Calculations on the Al primary knock-on atom (PKA) in aluminum fluoride (α-AlF3 structure, bonded to 6 F, 176-atom cell at 0 K, kicked along [0.3 0.7 -1 0.59], 9° from pointing at a bonded neighbour, on a line that passes 0.3 Å from the F atom 1.8 Å ahead, one trajectory after a recoil of 67.5 eV) with r²SCAN molecular dynamics yield a time of maximum potential energy of 70.2 fs, a PKA displacement magnitude Δr at maximum E<sub>pot</sub> of 3.24 Å, a closest approach between any two aluminum atoms in the cell of 2.42 Å, a shortest Al-F interatomic distance in the supercell during the trajectory of 1.01 Å and a closest approach between any two fluorine atoms in the cell of 1.37 Å.